transition-state theory on HSE06-D3(BJ)//r2SCAN+rVV10 gives the reaction HCOOH → O2CH* + H* (by O-H scission, opening one of the surface's Si-O bonds) on a-SiO2 (4.1 OH/nm²) (surface cell area 1.45 nm², p = 10 Pa) (remark: r2SCAN+rVV10 missed its lab check on sticking probabilities; a lower path may exist; one patch of a glass that a learned potential made; the product can fall back, so it assumes a further step that takes 1 s; the slab has a lower form; with estimated vibrations) a log10 of the net rate per site in s⁻¹, ignoring competing reactions (150 °C) of -6.3, a log10 of the net rate per site in s⁻¹, ignoring competing reactions (250 °C) of -5.3, a log10 of the net rate per site in s⁻¹, ignoring competing reactions (350 °C) of -6.1 and a log10 of the net rate per site in s⁻¹, ignoring competing reactions (450 °C) of -7.3.

transition-state theory on rev-vdW-DF2//r2SCAN+rVV10 gives the reaction Ru(C6H6)(chd) → Ru(C6H6)* + chd (Ru(C6H6)(chd) = (benzene)(1,3-cyclohexadiene)ruthenium) at a full inhibitor layer of acetylacetone (enol) (bound by Hacac + NH2* → C5H7O2* + NH3; 3.4 per nm²), less one molecule per cell, on a-Si3N4 with an areal density of 4.3 per nm² for NH2 and 4.3 per nm² for NH (surface cell area 1.16 nm², p = 10 Pa) (remark: not checked against measurements; a spectator ligand has slipped on or left its metal; from a constrained structure, not a true saddle; its edge-sharing tetrahedra may be unusually reactive; one patch of a glass that a learned potential made; the slab has a lower form; the true top may be higher; with estimated vibrations) a log10 of the net rate per site in s⁻¹, ignoring competing reactions (150 °C) of -37.2, a log10 of the net rate per site in s⁻¹, ignoring competing reactions (250 °C) of -30.2 and a log10 of the net rate per site in s⁻¹, ignoring competing reactions (350 °C) of -25.5.